First-principles data

With r²SCAN+rVV10, we obtain for InS (space group C2/m) (+0.5% (001) biaxial strain) a hole mass (harmonic mean over directions) of 0.366 m_e, an energy relative to the unstrained cell of 0.290 meV/atom and a mean in-plane stress, positive in tension of 0.395 GPa.
Calculations on K2Li3GaO4 (space group P2_1/c) (-0.8% (001) biaxial strain) with GGA-PBE yield a theoretical smallest direct gap of 3.512 eV.
Calculations on Ni5AuZn6 (space group Pmmm) (+3% equibiaxial strain in (100), other strain components zero) with r²SCAN yield a density of states within about 0.4 eV of the Fermi level of 0.356 states/eV per atom.
With HSE, we obtain for Al4P3As (space group Amm2) a theoretical smallest direct gap of 2.192 eV.
Calculations on HfSiC2 (space group P63mc) (at 10 GPa) with WC yield a volume of 12.5 Å³/atom.
With PW91, we obtain for W3Mo5N8 (space group P3m1) a density of states within about 0.4 eV of the Fermi level of 0.388 states/eV per atom.
With PBE0@PBE, we obtain for Ge5SiN8 (space group Pm) a theoretical band gap of 4.45 eV.
With r²SCAN, we obtain for AuAg3In (space group R3m) (+1.5% biaxial strain in the (0001) plane) a lattice constant a of 3.068 Å, a lattice constant c of 34.73 Å, a density of 11.18 g/cm³, a mean distance to the nearest neighbour of 2.888 Å, a shortest distance from Ag to its first shell of neighbours of 2.861 Å and a longest distance from Ag to its first shell of neighbours of 3.068 Å.
Calculations on PtNi2Si6 (space group P-3m1) with GGA-PBE yield a formation energy of -0.35 eV/atom.
Calculations on ScTaO4 (space group Cmmm) with GGA-PBEsol (remark: doubtful) yield an electron effective mass of 0.83 m_e.
With PBE+U, we obtain for VSe2O6 (space group P21/c) a volume of 15.9 Å³/atom.
Calculations on CdZnSn4O10 (space group Amm2) (+2% (010) biaxial strain) with optB88-vdW yield a theoretical smallest direct gap of 0.946 eV.
Calculations on TiWAlC (space group P-6m2) (P-6m2 chemical order, 33% hetero-pairs) with DFT-LDA yield a volume of 13.0 Å³/atom.
Calculations on beta-TeO3 (-3% (0001) biaxial strain) with GW (G0W0 from PBE) yield a theoretical smallest direct gap of 2.862 eV.
With PBE+D3(BJ), we obtain for CuBi2InSe5 (space group P3m1) a volume of 24.5 Å³/atom.
Calculations on Hf5Nb2N7 (space group C2/m) with r²SCAN yield a density of states within about 0.4 eV of the Fermi level of 0.256 states/eV per atom.